Computed values

- N₂H₄* → 2 NH₂* on F-precovered Ir(111) (13.6 F/nm²), simulation cell of 1.03 nm² in the surface plane: r2SCAN+rVV10//rev-vdW-DF2 (remark: the same calculation in rev-vdW-DF2 missed its lab check on clean surfaces' barriers; any barrier to entering the layer is left out; no saddle, and the path may rise further) energy of the highest point on the proposed path relative to the gas-phase reactant -4.06 eV
- polar o-Hf₀.₅Zr₀.₅O₂ with 3.12% of the cations replaced by Ca and 1.56% of the O sites left vacant as compensation, (001) film, 0% biaxial strain, one Zr₁₆Hf₁₅CaO₆₃ SQS: r2SCAN+rVV10 Bader charge of Ca (average) 1.58 e, Bader charge of Hf (average) 2.73 e, Bader charge of Zr (average) 2.69 e, Bader charge of O (average) -1.36 e
- the reaction cyclo[C(CHCH3)CHCHCHCHCH]* → cyclo[C(CHCH2)CHCHCHCHCH]* + H* on Ru(0001) precovered with 2.0 CN per nm², 1.02 nm² cell: rev-vdW-DF2 (remark: not checked against measurements) reaction energy with each species adsorbed separately -0.33 eV
- gaseous IrH(PF3), name: hydrido(trifluorophosphine)iridium: PBE0-D3(BJ)//ωB97X-D3(BJ) (remark: not checked against measurements) IP_vert 8.15 eV, first adiabatic ionization energy 7.90 eV, vertical first electron affinity 1.10 eV, vertical detachment energy of the anion 2.93 eV